{"formula": "CeF8Na2V", "sg": "P2/m", "xc": "r2SCAN+U", "magnetisation μ0M [T]": 0.22}
{"formula": "In2La4O", "sg": "I4/mmm", "xc": "r²SCAN", "interband ε2 at 3 eV": 7.9, "interband ε2 at 5 eV": 7.6}